DFT results

At the r2SCAN level, V12Fe3Co (space group Pmmm) shows a nearest neighbours (V–V) of 2.30 Å, a nearest neighbours (V–Fe) of 2.58 Å and a nearest neighbours (V–Co) of 2.59 Å.

At the r2SCAN level, intermetallic Ti2MnGa (space group P4/mmm) shows a nearest neighbours (Ti–Mn) of 2.58 Å and a nearest neighbours (Ti–Ga) of 2.71 Å.

According to r2SCAN+rVV10, potassium silver calcium chloride (K2AgCaCl5) (space group Cmc21) has a nearest neighbours (Ag–Cl) of 2.47 Å, a nearest neighbours (Ca–Cl) of 2.71 Å and a nearest neighbours (K–Cl) of 3.06 Å.

According to r2SCAN, HgZrTeO6 (space group P-31c) has a nearest neighbours (Te–O) of 1.93 Å, a nearest neighbours (Zr–O) of 2.11 Å and a nearest neighbours (Hg–O) of 2.41 Å.

At the r2SCAN level, lanthanum rhodium iridium boride (LaRhIr2B) (space group P4/mmm) shows a nearest neighbours (Ir–B) of 2.12 Å, a nearest neighbours (Rh–B) of 2.17 Å and a nearest neighbours (La–Rh) of 3.00 Å.

According to r2SCAN+U, thallium barium neptunium oxide (Tl2BaNp3O12) (space group C2/m) has a nearest neighbours (Np–O) of 1.84 Å, a nearest neighbours (Tl–O) of 2.67 Å and a nearest neighbours (Ba–O) of 2.89 Å.

According to r2SCAN+rVV10, tantalum niobium telluride (Ta2NbTe6) (space group C2/m) has a nearest neighbours (Ta–Te) of 2.67 Å and a nearest neighbours (Nb–Te) of 2.85 Å.

At the r2SCAN+rVV10 level, Ba4TeSe3 (space group Pmmm) shows a nearest neighbours (Ba–Se) of 3.27 Å and a nearest neighbours (Ba–Te) of 3.36 Å.